Within HISS, orthorhombic ordered In0.4Ga0.4Al0.2Sb (Imm2) is found to have a calculated lowest direct band-gap energy E_dir of 0.988 eV.

Within r²SCAN, tetragonal MgAg2GeTe4 (I-42m) (on the lattice of K2MgGeTe4) (remark: doubtful: the gap is so narrow that the bands may be crossed or inverted) is found to have a calculated lowest direct band-gap energy E_dir of 0.358 eV.

MgCd3SeTe3 (Pmm2) was studied in HSE06, where its calculated lowest direct band-gap energy E_dir equals 1.736 eV.

Within r2SCAN+rVV10, monoclinic AlBN2 (Pm) is found to have a calculated lowest direct band-gap energy E_dir of 3.590 eV.

Within HSE06, monoclinic ordered Sc0.5In0.5N (C2/m) (-1.2% uniaxial strain along [001]) is found to have a calculated lowest direct band-gap energy E_dir of 2.521 eV.

monoclinic ordered Sb2Te2Se0.5S0.5 (P2/m) was studied in HSE06, where its calculated lowest direct band-gap energy E_dir equals 0.395 eV.

orthorhombic PbSiO4 (Cmmm) (on the lattice of SnSiO4) was studied in r²SCAN, where its calculated lowest direct band-gap energy E_dir equals 1.653 eV.

Within DD-r2SCANH, Ge4RuP4 (P1) (+1.5% biaxial strain in the (001) plane) is found to have a calculated lowest direct band-gap energy E_dir of 1.770 eV.

monoclinic AuYS2 (C2/m) (on the lattice of YAuSe2) was studied in GW (G0W0 from PBEsol), where its calculated lowest direct band-gap energy E_dir equals 3.730 eV.

cubic ordered Mg0.75Hg0.25O (P-43m) was studied in vdW-DF3-opt1, where its calculated lowest direct band-gap energy E_dir equals 1.270 eV.

monoclinic Al4GeO8 (C2/m) was studied in DSH, where its calculated lowest direct band-gap energy E_dir equals 8.076 eV.

Within HSE06, monoclinic AuAgBaF6 (C2) (+6.75% shear strain between [001] and [010]) is found to have a calculated lowest direct band-gap energy E_dir of 2.745 eV, a strain energy per atom of -0.225 meV atom⁻¹ and a shear stress τ of -0.058 GPa.